First-principles data

* Ba$_{4}$GaGe$_{7}$ (space group P$\bar{6}$m2): GGA-PBEsol (remark: doubtful: the cell and its end members may not have kept one structure) enthalpy of mixing ΔH$_{mix}$ from the P6/mmm end members BaGa$_{2}$ and BaGe$_{2}$ -12.19 meV/atom